the reaction cyclo[C(C(C)(CH2))CHCC(C)CHCH]* → CH2C(C)C(CHC)CHCHCC* on Ru(10-11) was studied in rev-vdW-DF2, where its C-C distance in the transition state (breaking bond) equals 1.89 Å, its magnitude of the transition state's imaginary frequency (rigid slab) equals 483 cm-1, its net Bader charge on the adsorbate in the transition state equals -1.92 e and its zero-point correction to the forward barrier equals -0.09 eV.